Computed values

formula & space group & case & theory & remark & substitution energy [eV] \\
\hline
Sc2GeTe & R-3m & Sb(Te), site fraction 1/7 & DFT-PBEsol & - & 1.03 \\
AlAuTa2 & P4/mmm & In(Al), site fraction 1/8 & DFT-PBEsol & - & 1.30 \\
SnIn2MgAs4 & I-42m & Ca(Mg), site fraction 1/4 & DFT (LDA) & doubtful: it includes the strain energy of another functional's geometry & -0.35 \\
SnGe5 & P21/m & Si substituting for Sn, 1 in 8 & DFT (LDA) & doubtful: it includes the strain energy of another functional's geometry & -0.12 \\
W4VTiN6 & Pm & C(N) (site 4 of 6), site fraction 1/12 & hybrid DFT (HSE06) & - & 0.01 \\
1T'-TaTe2 & - & Bi(Te) (site 3 of 3), site fraction 1/18 & vdW-DF-cx & doubtful: it includes the strain energy of another functional's geometry & 1.20 \\
orthorhombic CuLa2O4 & - & Pb(La), site fraction 1/8 & SG4 & doubtful: it includes the strain energy of another functional's geometry & 6.01 \\
Al2MoNb3C2 & P3m1 & vanadium dopant on a Nb site (site 1 of 3), site fraction 1/12 & DFT-PBEsol & - & 0.23 \\
α-Al2O3 & R-3c & Pt(Al), site fraction 1/16 & hybrid DFT (HSE06) & doubtful: it includes the strain energy of another functional's geometry & 9.24 \\
ZnSr2TeO6 & C2/m & Ag(Zn), site fraction 1/4 & hybrid DFT (HSE06) & - & 4.13 \\
B2 VRu & Pm-3m & La substituting for V, 1 in 16 & hybrid DFT (HSE06) & - & 2.03 \\
W3Si5C8 & Pm & Ge(C) (site 7 of 8), site fraction 1/16 & r2SCAN+SOC & doubtful: it includes the strain energy of another functional's geometry & 1.80 \\
L12 Ir3V & - & Pd(V), site fraction 1/8 & SCAN+rVV10 & doubtful: it includes the strain energy of another functional's geometry & 3.46 \\
Al4CuCo2Ru & C2/m & Mn(Co), site fraction 1/8 & DFT (r2SCAN) & - & 1.07 \\
Nb4AsP3 & Cm & Sb(As) (site 1 of 2), site fraction 1/4 & BEEF-vdW & doubtful: it includes the strain energy of another functional's geometry & 1.63 \\
SrP2 & P2_1/c & Te(P) (site 2 of 3), site fraction 1/24 & DFT-PBEsol & - & 0.69 \\
fluorite-type Sn2Pt & Fm-3m & Ru(Sn), site fraction 1/16 & TM & doubtful: it includes the strain energy of another functional's geometry & 1.97 \\
Zn3CuPt & C2/c & Cd(Cu), site fraction 1/6 & PET-OMAD-S (machine-learned potential) & - & 0.46 \\
AlIn3Sc2N6 & Pmm2 & P(N) (site 4 of 6), site fraction 1/12 & DFT (LDA) & doubtful: it includes the strain energy of another functional's geometry & 3.18 \\
CoTi4 & I4/m & Ir(Co), site fraction 1/5 & hybrid DFT (HSE06) & - & -2.31 \\
Cu11NiPt4 & Fmmm & Au(Cu) (site 5 of 5), site fraction 1/22 & DFT (r2SCAN) & - & 0.31 \\
Mg9Si5 & P63/m & Pb substituting for Mg (4-fold site), 1 in 18 & BEEF-vdW & - & 1.52 \\
Ir3Ba2O8 & C2/m & N(O) (site 2 of 3), site fraction 1/16 & DFT (r2SCAN) & - & 2.57 \\
Al2GaInSb4 & Amm2 & Zn(Ga) (site 2 of 2), site fraction 1/4 & PET-MAD-S 1.6 (machine-learned potential) & - & 0.24 \\